Calculated properties

Q: What does mBEEF give for Cd2Rb2OSe2 (#12)?
A: The E_form is -1.14 eV per atom.